First-principles data

optPBE-vdW run on tetragonal Ir-Ni compound Ir5Ni in P4/mmm, tetragonal finished: electronic density of states near the Fermi level (within about 0.4 eV) = 1.190 states/eV per atom
hybrid DFT (HSE06) run on orthorhombic Sc-Pd-Cu-Ni compound ScPdCu2Ni2 in Imm2, orthorhombic finished: electronic density of states near the Fermi level (within about 0.4 eV) = 0.372 states/eV per atom, frequency of the highest optical mode at Γ in the computed cell = 350.4 cm⁻¹, ScPdNi4–ScPdCu4 mixing energy (F-43m endmembers as reference) = -25.14 meV/atom
HSEsol+SOC run on WHfMo2S8 in P-6m2, on the lattice of WTiMo2S8 finished: electronic density of states near the Fermi level (within about 0.4 eV) = 0.076 states/eV per atom
DFT (LDA) run on trigonal ordered Ta0.5Nb0.5N in P31m, trigonal (remark: doubtful) finished: electronic density of states near the Fermi level (within about 0.4 eV) = 0.126 states/eV per atom